RPBE//r2SCAN+rVV10 run on I/Rh(100) with 10.5 I atoms nm⁻² adsorbed on the originally clean surface, reaction HI(g) → I(surface) + 1/2 H2(g), A = 1.15 nm² per surface cell (remark: r2SCAN+rVV10 missed its lab check; a rebuilt layer, which a real surface needn't reach; r2SCAN+rVV10's magnetism here may be an artefact) finished: avg. reaction energy, zero to current coverage = -0.91 eV
HSE06//r2SCAN+rVV10 run on Cl-adsorbed GaN(10-10) (θ = 8.1 Cl/nm², initially adsorbate-free surface), reaction HCl(g) → Cl(surface) + 1/2 H2(g), A = 0.99 nm² per surface cell (remark: not checked against measurements; a rebuilt layer, which a real surface needn't reach) finished: avg. reaction energy, zero to current coverage = -0.45 eV
RPA@PBEsol//r2SCAN+rVV10 run on Br-for-H exchanged 4H-SiC(0001) (3.1 per nm²) starting from one H on every top Si, reaction H(surface) + HBr(g) → Br(surface) + H2(g), A = 0.98 nm² per surface cell (remark: r2SCAN+rVV10 missed its lab check on metals; on the hexagonally stacked one of this polytype's two terraces) finished: avg. reaction energy, zero to current coverage = -0.92 eV
rev-vdW-DF2//r2SCAN+rVV10 run on Br adsorbed on clean Si(111)-2×2 (adatom and rest-atom structure), 2.6 atoms/nm², reaction Br(g) → Br(surface), A = 1.53 nm² per surface cell (remark: r2SCAN+rVV10 missed its lab check on metals) finished: avg. reaction energy, zero to current coverage = -3.46 eV